{"formula": "non-crystalline HfO2 carrying 6.7 OH per nm² of surface", "case": "C atom (bonded to 3 H and Al; C-Al 1.99 Å) of intact adsorbed AlMe3, coverage 0.84 per nm²", "xc": "PBEsol ΔSCF on r2SCAN+rVV10 geometries", "remark": "not checked against measurements; one small patch, and a learned potential made the glass; a bond of the surface opens", "C 1s BE shift from the vapor-phase AlMe3 value for C with bonds to 3 H and Al [eV]": -1.51}
{"formula": "gas-phase dissociation B(allyl)Cl2 → BCl2 + allyl", "xc": "ωB97M-V//ωB97X-D3(BJ)", "remark": "not checked against measurements", "dissociation energy at 0 K [eV]": 3.89}
{"formula": "amorphous oxide of In and Ga in the atomic ratio 3:1", "case": "O atom (bonded to 4 In at 2.14 to 2.24 Å), defect-free, quenched sample 1", "xc": "r2SCAN", "remark": "such values missed their lab check; a learned potential made the glass", "electric quadrupole coupling constant C_Q of the O-17 nucleus [MHz]": 2.20, "EFG asymmetry parameter η": 0.44}
{"formula": "non-crystalline Al2O3 with 7.2 surface OH groups per square nanometer", "case": "MoO2Cl2 adsorbed on a full inhibitor layer of dichlorodimethylsilane (bound by SiMe2Cl2 + H* → SiC2H6Cl* + HCl; 3.6 per nm²), 1.11 nm² cell", "xc": "transition-state theory on HSE06-D3(BJ)//r2SCAN+rVV10", "remark": "not checked against measurements; one patch of a glass that a learned potential made; the slab has a lower form; with estimated vibrations", "250 °C rate constant for desorption as the intact molecule, as log10(k/s⁻¹)": 12.6}
{"formula": "N2 adsorbed on Ru(10-11)", "xc": "optB88-vdW//rev-vdW-DF2", "remark": "the same calculation in rev-vdW-DF2 missed its lab check on binding energies", "harmonic Gibbs free energy of adsorption at 10 Pa and 200 °C [eV]": 0.37, "harmonic Gibbs free energy of adsorption at 10 Pa and 300 °C [eV]": 0.61, "harmonic Gibbs free energy of adsorption at 10 Pa and 400 °C [eV]": 0.86}
{"formula": "ZrCl4 on an isolated monolayer of WSe2", "case": "coverage 0.66 per nm², intact", "xc": "rev-vdW-DF2//r2SCAN+rVV10", "remark": "not checked against measurements", "Ead (negative values indicate attraction to the surface) [eV]": -0.41}
{"formula": "WS2 monolayer on a polar CuBiP2S6 monolayer", "case": "2×2 on 1×1 cells, the polar layer strained to fit, as the polar layer's dipole switches from away from WS2 to toward it", "xc": "HSE06 on r2SCAN+rVV10 geometries", "remark": "not checked against measurements", "change in the mean on-site electrostatic potential of WS2 referenced to that of the polar layer [V]": 0.287}
{"formula": "AlSb", "sg": "F-43m", "case": "Ge on Sb's site, charge -1, no free-carrier scattering, 1e20 defects/cm³, 300 K, relaxation-time approximation", "xc": "r2SCAN + T-matrix and Boltzmann transport", "remark": "this method missed its lab check on dopants that give free carriers; the defect's scattering is probably a little low", "phonon frequency at 50% thermal conductivity accumulation [THz]": 1.5, "phonon mean free path Λ corresponding to a normalized cumulative thermal conductivity of 50% [nm]": 290}
{"formula": "bare Co(0001) surface", "case": "band of the S-C stretch of CH2 bonded to C and S (mixed with the skeletal bend at CH2 bonded to C and S; one mode per cell) at the reacting site after the step EtSH → SEt* + H* (EtSH dissociates at a bond to H), 0.8 nm² cell", "xc": "rev-vdW-DF2", "remark": "such values missed their lab check in r2SCAN+rVV10; the product may have lower forms", "harmonic vibrational frequency [1/cm]": 584}
{"formula": "AlBr3(a) → AlBr2(a) + Br(a) on the Al-terminated (110) face of Al3Ti", "xc": "harmonic transition-state theory on optB88-vdW//rev-vdW-DF2", "remark": "the same calculation in rev-vdW-DF2 missed its lab check on barriers", "200 °C forward rate constant, log10(k/s⁻¹)": 11.4, "300 °C forward rate constant, log10(k/s⁻¹)": 11.6, "400 °C forward rate constant, log10(k/s⁻¹)": 11.7, "300 °C reverse rate constant per site at unit coverages, log10(k/s⁻¹)": 11.9, "common logarithm of the reaction probability per molecule striking the surface from the gas at 300 °C": 0.0}
{"formula": "Al5Mo", "sg": "R-3c", "case": "Mo self-interstitial", "xc": "r2SCAN", "remark": "not checked against measurements; its lowest form is Mo on Al's site plus Al interstitial; a lower path may exist", "migration volume in the basal plane [Å^3]": 5.5, "in-plane attempt frequency ν* (Vineyard), basal plane [THz]": 6.0, "magnitude of the imaginary frequency at the saddle point for basal-plane migration [THz]": 2.8}
{"formula": "bixbyite In2O3", "case": "diffusion of the Y_In-v_In complex, path: the lowest for long-range travel, charge -3", "xc": "PBEsol", "remark": "a rival form or path lies close; not checked against measurements", "migration volume (positive if pressure raises the barrier) [Å^3]": -1.2, "strain derivative of the migration barrier for biaxial strain in the (001) plane (tensile positive), minimum over orientations [meV/%]": -143, "strain derivative of the migration barrier for biaxial strain in the (001) plane (tensile positive), maximum over orientations [meV/%]": 162, "(∂Em/∂ε)_min over orientations, uniaxial stress along [110], tension positive [meV/%]": -57, "maximum strain derivative of the migration barrier over orientations, uniaxial stress along [110] (tensile strain positive) [meV/%]": 96}
{"formula": "tetragonal BaTiO3", "case": "Zn-for-Ba substitution", "xc": "HSE06", "remark": "the perfect host is probably unstable at 0 K; a charge may not be stable; the carriers may be the host's own", "most positive stable charge state [e]": 4}
{"formula": "amorphous oxide of In and Zn in the atomic ratio 2:1", "case": "In atom (bonded to 6 O; 3.26 Å from the defect) at an O vacancy (charge 0; the missing O was bonded to 3 In; nearest metals In at 1.4 Å, In at 2.1 Å, In at 2.4 Å, In at 3.3 Å and In at 3.3 Å)", "xc": "LAK on r2SCAN geometries", "remark": "such values missed their lab check, which had only other elements; a learned potential made the glass", "¹¹⁵In nuclear quadrupole coupling constant (C_Q) [MHz]": 178}
{"formula": "bare Mo(110) versus amorphous HfO2 with 6.7 OH per nm²", "case": "initial uptake of MoO2Cl2 after the inhibitor acetylacetone (enol) (100 Pa; a full layer wherever it stays), precursor at 10 Pa", "xc": "transition-state theory on r2SCAN+rVV10 (no better than guessing on published processes)", "remark": "this method missed its lab check on sticking probabilities; first steps on ideal surfaces, not a film's selectivity; one patch of a glass that a learned potential made; this approach missed its lab check on selectivity; uptake on HfO2 is rough; uptake on Mo(110) is rough", "decadic logarithm of the uptake rate ratio r(Mo(110))/r(HfO2) at 250 °C": 5.5, "decadic logarithm of the uptake rate ratio r(Mo(110))/r(HfO2) at 400 °C": 4.0}
{"formula": "isolated W adatom at the A step of stepped Al(111) (square microfacet)", "xc": "r2SCAN+rVV10", "remark": "this method missed its lab check on metal adatoms; one such structure, met by chance", "E_ads (free-atom reference) after it has entered or rearranged the surface [eV]": -7.825}
{"formula": "α-quartz SiO2", "case": "N–P complex (N_O–P_Si), charge 0, atom: O with 1 P at 1.58 Å and 1 Si at 1.65 Å, 1.6 Å from the defect", "xc": "r2SCAN ΔSCF", "remark": "such values missed their lab check", "O 1s core-level shift (CLS) referenced to the ideal bulk crystal [eV]": 0.64, "O 1s initial-state CLS vs. defect-free bulk [eV]": 0.78, "screening contribution to the O 1s binding-energy shift with respect to the pristine crystal [eV]": -0.14}
{"formula": "aqueous conversion of [Hf(C2H4NO2)(OH)3(H2O)2] (distorted pentagonal bipyramidal, singlet, ligand bound by 1 O on N and 1 carbonyl O, protonated at amide N) to [Hf(C2H4NO2)(OH)3] (trigonal bipyramidal, singlet, ligand bound by 1 O on N and 1 carbonyl O, protonated at amide N)", "case": "balanced by liquid water; ligand, in any protonation state: acetohydroxamate", "xc": "PBE0-D3(BJ)/SMD//B3LYP-D4 with no outer waters", "remark": "not checked against measurements", "Gibbs energy change under standard-state conditions at 25 °C [kJ/mol]": -15.0}
{"formula": "gas-phase ion-pair formation e⁻ + ZrCl2(OEt) → ZrCl(OEt)⁺ + Cl⁻ + e⁻", "xc": "B2GP-PLYP-D3(BJ)//ωB97X-D3(BJ)", "remark": "not checked against measurements", "thermochemical threshold Eth(0 K) [eV]": 8.23}
{"formula": "near-interfacial O_i defect in an a-Al2O3/a-InGaZn4O7 stack", "case": "7.0 Å into the amorphous InGaZn4O7 from interface 2, bonded to 1 In + 3 Zn at charge +2, bonded to 1 Ga + 2 In + 1 Zn at charge -2", "xc": "HSE06", "remark": "one site in one model; the defect moves or rebonds away from this site; this method missed its lab check", "effective correlation energy U for defect charge q = +1 [eV]": 0.17, "effective correlation energy U for defect charge q = 0 [eV]": 1.03}
{"formula": "Rh", "sg": "Fm-3m", "case": "Te on Rh's site at the coherent twin boundary on (111)", "xc": "RPBE on r2SCAN geometries", "remark": "not checked against measurements", "segregation energy at the site closest to the fault plane (negative = bound) [eV]": -0.041, "segregation energy at the lowest-energy site near the fault (negative = bound) [eV]": -0.043}
{"formula": "magnesium-doped tetragonal ZrO2 (space group P42/nmc) with Mg on 6.25% of its cation sites and compensating vacancies on 3.12% of its O sites", "case": "clamped to the polar phase's (111) plane at -2% biaxial strain, in its own lowest orientation, one quasi-random Zr30Mg2O62 cell", "xc": "r2SCAN+rVV10", "density [g/cc]": 5.928, "effective polar optical phonon frequency [1/cm]": 247}
{"formula": "δ′-Ti2N", "sg": "I41/amd", "case": "r2SCAN structure", "xc": "HSE06", "areal ballistic conductance for transport normal to the (001) plane [×10¹⁵ S/m²]": 0.291, "areal ballistic conductance for transport normal to the (100) plane [×10¹⁵ S/m²]": 0.418, "areal ballistic conductance for transport normal to the (110) plane [×10¹⁵ S/m²]": 0.449, "areal ballistic conductance for transport normal to the (101) plane [×10¹⁵ S/m²]": 0.407, "areal ballistic conductance for transport normal to the (111) plane [×10¹⁵ S/m²]": 0.437}
{"formula": "non-crystalline Ta2O5 with 4.7 surface OH groups per square nanometer", "case": "reaction Mo(cht)(CO)3 → Mo(cht)(CO)2* + CO (Mo(cht)(CO)3 = tricarbonyl(cycloheptatriene)molybdenum), 1.27 nm² cell", "xc": "optB88-vdW//r2SCAN+rVV10", "remark": "not checked against measurements; one patch of a glass that a learned potential made; other bonds change too; the slab has a lower form", "reaction energy to the adsorbed products, relative to the separated reactants [eV]": -0.68, "energy of the separated products relative to the separated reactants [eV]": -0.15, "product desorption energy [eV]": 0.53}